First-principles data

- GeHfO4 [I41/a], point defect Sc_Hf, substituted fraction x = 1/4: DFT-PBE maximum local spin moment 0.073 μB